Simulation summary

- Ti2Ta3W [No. 2], (112) facet: r²SCAN work function 4.7 eV
- fluorite-type YH2, (111) facet: r²SCAN work function 2.8 eV
- Sc4Ir7Ge6 [No. 229], (211) facet: r²SCAN work function 4.2 eV
- RuGe2 [No. 12], (111) facet: r²SCAN work function 4.7 eV
- CaPdBi [Pnma], (100) surface: r²SCAN work function 2.7 eV
- Sc3MgC4 [No. 71], (100) facet: r²SCAN work function 3.0 eV
- Sc4Ir3 [R-3], (02-21) surface: r²SCAN work function 3.2 eV
- Nb2B3 [No. 63], (151) facet: r²SCAN work function 3.9 eV